Simulation summary

formula, space group, system, theory, remark, result
m-HfO2, -, "Cd-for-Hf substitution, M_tot = 0 μ_B at q = 0, M_tot = 1 μ_B at q = -1", HSE06, a lower electronic state was found; one charge is never the lowest (negative U); one vibration describes it poorly; from an extrapolated curve; such values missed their lab check, "S (q = -1, from the q = 0 geometry) 150"
α-quartz SiO2, "P3_221, no. 154", "Pd-for-Si substitution, M_tot = 0 μ_B at q = -2, M_tot = 1 μ_B at q = -3", DD-r²SCAN, a lower electronic state was found; an unsure charge correction; one vibration describes it poorly; a lower state was found; such values missed their lab check, "S (q = -2, from the q = -3 geometry) 86; accepting-mode phonon energy ħΩ for charge state -2, along the -2/-3 configuration coordinate 19 meV; S (q = -3, from the q = -2 geometry) 91; accepting-mode phonon energy ħΩ for charge state -3, along the -2/-3 configuration coordinate 18 meV; PL band width W(0 K) for hole capture by the -3 state 0.54 eV"